Within transition-state theory on HSE06-D3(BJ)//r2SCAN+rVV10 with a CCSD(T) cluster correction, the etch step (*Si)(*SiH)2SiH + HBr(g) → (*Si)(*SiH)SiHBr + *SiH2 (HBr breaking the Si-Si chain bond) on hydrogen-terminated silicon (110) with one Si-H bond per top-layer atom (1.25 nm² surface cell) (remark: r2SCAN+rVV10 missed its lab check on barriers) is found to have a log10(r/s⁻¹) for barrier crossing per vacant site from the gas at 1 Torr and 25 °C of -26.0, a log10(r/s⁻¹) for barrier crossing per vacant site from the gas at 1 Torr and 250 °C of -13.5, a log10(r/s⁻¹) for barrier crossing per vacant site from the gas at 1 Torr and 600 °C of -6.7 and a base-10 logarithm of the first-order rate constant in s⁻¹ for reaction of the adsorbed reactant at 25 °C of -18.9.